DFT results

Within PBEsol, Ga1 O3 Sc1 (R-3c) is found to have a directionally averaged hole effective mass (harmonic mean) of 0.898 m0, a modulus of rigidity (Hill average) of 70.56 GPa, a polycrystalline Young's modulus (Hill) of 184.0 GPa, a second-order elastic constant C11 of 310.3 GPa and a second-order elastic constant C12 of 158.3 GPa.
Within r²SCAN, Al1 Ga1 N1 Sb1 (P3m1) is found to have an atomic volume of 19.1 A^3/atom.